First-principles data

According to PET-OMat-S (machine-learned potential), tetragonal GaFe$_2$Mn [P4/mmm, tetragonal] (remark: not the ground state) has a volume of 12 A^3/atom.
At the CHGNet 0.3.0 (machine-learned potential) level, monoclinic Sn$_2$Ag$_2$SiGeSe$_8$ [C2, monoclinic] (-3% biaxial strain in the (010) plane) (remark: doubtful: it relaxed to a cell whose proportions differ from the given one's by over 8%) shows a volume of 28 A^3/atom.